Calculated properties

A Fe–Ga defect pair (Feᵢ–Ga(Si)) in Si (silicon) (charge 0, spin 3/2, about C3v symmetry, nucleus: Si with 4 Si at 2.35 to 2.36 Å, 4.58 Å from the atom with the most spin, mean of 3 alike) was studied in HSE (remark: the isotropic part lacks core polarization), where its ²⁹Si A-tensor principal component of least magnitude equals -2.45 MHz, its ²⁹Si hyperfine parameter A_2 (principal values ordered by magnitude) equals -2.56 MHz and its ²⁹Si principal hyperfine coupling constant of largest magnitude equals -3.60 MHz.

Within HSE, a H–C defect pair (Hᵢ–Cᵢ) in 4H-silicon carbide [P6₃mc] (4H polytype, charge 0, spin 1/2, about Cs symmetry, nucleus: Si with 4 C at 1.81 to 1.89 Å, 2.59 Å from the atom with the most spin, mean of 2 alike) (remark: the isotropic part lacks core polarization) is found to have a ²⁹Si A-tensor principal component of least magnitude of -78.7 MHz, a ²⁹Si hyperfine parameter A_2 (principal values ordered by magnitude) of -79.7 MHz and a ²⁹Si principal hyperfine coupling constant of largest magnitude of -101 MHz.

Within HSE, a vacancy–B defect pair (Vac(N)–B(Si)) in Si₂N₂O (disilicon dinitride oxide) [Cmc2₁] (charge -1, spin 1/2, about C1 symmetry, nucleus: Si with 1 O at 1.68 Å, 2 N at 1.81 to 1.83 Å and 1 Si at 2.48 Å, 2.92 Å from the atom with the most spin) (remark: this charge is never the stable one; the isotropic part lacks core polarization) is found to have a ²⁹Si A-tensor principal component of least magnitude of -131 MHz, a ²⁹Si hyperfine parameter A_2 (principal values ordered by magnitude) of -138 MHz and a ²⁹Si principal hyperfine coupling constant of largest magnitude of -197 MHz.

Within HSE, a Sn-for-Si substitution in beta-silicon nitride (charge -1, spin 1/2, about Cs symmetry, nucleus: Si with 4 N at 1.67 to 1.76 Å, 3.02 Å from the atom with the most spin, mean of 2 alike) (remark: this charge is never the stable one; the isotropic part lacks core polarization) is found to have a ²⁹Si A-tensor principal component of least magnitude of 2.20 MHz, a ²⁹Si hyperfine parameter A_2 (principal values ordered by magnitude) of 5.29 MHz and a ²⁹Si principal hyperfine coupling constant of largest magnitude of 6.00 MHz.

A H–F defect pair (Hᵢ–F(O)) in α-quartz silica (charge +1, spin 1/2, about C1 symmetry, nucleus: Si with 3 O at 1.57 to 1.59 Å and 1 F at 1.79 Å, 1.98 Å from the atom with the most spin) was studied in HSE (remark: this charge is never the stable one; the isotropic part lacks core polarization), where its ²⁹Si A-tensor principal component of least magnitude equals 16.8 MHz, its ²⁹Si hyperfine parameter A_2 (principal values ordered by magnitude) equals 25.7 MHz and its ²⁹Si principal hyperfine coupling constant of largest magnitude equals 25.9 MHz.